Simulation summary

Compound; Functional; Remark; Eb of the adatom relative to the free atom (negative = bound) [eV]
one Ir atom adsorbed on (2×1)-O/W(110) with 1/2 ML O at 3-fold hollow sites; r2SCAN+rVV10; this method missed its lab check on metal adatoms; -6.795
N/W2N(001) (single adatom, clean surface, tetragonal β-Mo2N structure type); rev-vdW-DF2; "not checked against measurements; the adatom is metastable, as it's lower once it enters or rearranges the surface; the surface is metastable, as it has a lower form"; -6.087
a single Mo adatom on two layers of pseudomorphic Ag on Ru(0001); RPBE; "the same calculation in r2SCAN+rVV10 missed its lab check on metal adatoms; a lower site may have been missed; the adatom is metastable, as it's lower once it enters or rearranges the surface; the added element's arrangement is assumed"; -2.604
single Cu atom adsorbed on the Cl-passivated Si(100)-2×1 surface with one Cl per dimer atom; r2SCAN+rVV10; "this method missed its lab check on metal adatoms; the adatom is metastable, as it's lower once it enters or rearranges the surface; may depend on the cell and k-mesh"; -2.216